Simulation summary

hexagonal LiO, biaxial ε_∥ = -3%, (112̄0) plane; GGA-PBEsol; strain component in the direction normal to (112̄0) 1.369 %
Al₂PAs [P3m1], biaxial ε_∥ = +2.4%, (112̄0) plane; GGA-PBEsol; strain component in the direction normal to (112̄0) -1.449 %
2H-SiC, biaxial ε_∥ = -1.6%, (112̄0) plane; GGA-PBEsol; strain component in the direction normal to (112̄0) 0.599 %
Ge₅Si [P3m1], biaxial ε_∥ = +1.5%, (112̄0) plane; GGA-PBEsol; strain component in the direction normal to (112̄0) -0.648 %
hexagonal TaB₂, biaxial ε_∥ = -3%, (112̄0) plane; GGA-PBEsol; strain component in the direction normal to (112̄0) 1.876 %
Ca₂PI [R3̄m], biaxial ε_∥ = -0.8%, (112̄0) plane; GGA-PBEsol; strain component in the direction normal to (112̄0) 0.448 %